| Compound | Symmetry | System | Theory | Result |
|---|---|---|---|---|
| La5Si3O | I4/mcm | (100) surface, ending in 2 La over Si | r²SCAN | outward relaxation of surface La atoms relative to the slab center -0.13 Å |
| Zr2TaC2 | #15 | (010) surface, Zr termination above ZrC2 | r²SCAN | outward relaxation of surface Zr atoms relative to the slab center -0.23 Å |
| Ba2SrWO6 | #87 | (100) surface, O termination above O and Ba2SrWO2 | r²SCAN | outward relaxation of surface O atoms relative to the slab center -0.35 Å |
| Ni2SiO4 | Fd-3m | (110) surface, ending in half a plane of NiO2 over NiSiO2 | r2SCAN+U | outward relaxation of surface O atoms relative to the slab center -0.06 Å; outward relaxation of surface Ni atoms relative to the slab center -0.02 Å |
| C12H10Eu2O16 | #2 | (010) surface, O termination above O and EuH | r2SCAN+rVV10 | outward relaxation of surface O atoms relative to the slab center -0.01 Å |
| PdPt2F9 | #5 | (101) surface, PtF2 termination above F | r²SCAN | outward relaxation of surface Pt atoms relative to the slab center -0.75 Å |
| Cs2PtCl4 | #123 | (100) surface, half a plane of Cs termination above 2 Cl | r2SCAN+rVV10 | outward relaxation of surface Cs atoms relative to the slab center -0.34 Å |
| AgZn2GaO4 | I-42m | (101) surface, ending in half a plane of Ag over O | r²SCAN | outward relaxation of surface Ag atoms relative to the slab center -0.34 Å |